Computed values

1. dissociation of adsorbed MoOBr into adsorbed MoO and Br on Mo(321): rev-vdW-DF2 (remark: this method missed its lab check) Ea from the adsorbed reactant 0.04 eV
2. the reaction Ru(chd)(CO)2* → Ru(chd)(CO)* + CO* on Ru(0001), chd: 1,3-cyclohexadiene: RPBE//rev-vdW-DF2 (remark: the top lies below the separated reactants or products) Ea from the adsorbed reactant 0.27 eV